{"formula": "short-circuited Ir(111)/wurtzite Al0.67Sc0.33N(0001)/Ir(111) capacitor", "case": "8 cation planes thick, ordered alloy with zigzag chains of the rarer cation, fcc Ir strained to fit the film, abrupt single-domain model, polarized from bottom to top, with one N moved from the film's outermost layer into the electrode at the top interface, one per 55 Å², neutral cell", "xc": "PBEsol on r2SCAN+rVV10 geometries", "remark": "not checked against measurements", "energy to move that N into the electrode [eV]": 2.95}
{"formula": "shorted thin-film capacitor of wurtzite-structured Al0.67Sc0.33N(0001) with Ir-terminated IrAl(001) as top and bottom electrodes", "case": "8 cation planes thick, ordered alloy with zigzag chains of the rarer cation, CsCl-type IrAl strained to fit the film, abrupt single-domain model, polarized from bottom to top, with one N moved from the film's outermost layer into the electrode at the bottom interface, one per 83 Å², neutral cell", "xc": "PBEsol on r2SCAN+rVV10 geometries", "remark": "not checked against measurements; the electrode is strained by up to 5.7%", "energy to move that N into the electrode [eV]": 3.06}
{"formula": "shorted thin-film capacitor of wurtzite-structured Al0.67Sc0.33N(0001) with Ru-terminated RuAl(001) as top and bottom electrodes", "case": "8 cation planes thick, ordered alloy with zigzag chains of the rarer cation, CsCl-type RuAl strained to fit the film, abrupt single-domain model, polarized from bottom to top, with one N moved from the film's outermost layer into the electrode at the bottom interface, one per 83 Å², neutral cell", "xc": "PBEsol on r2SCAN+rVV10 geometries", "remark": "not checked against measurements; the electrode is strained by up to 5.5%", "energy to move that N into the electrode [eV]": 1.51}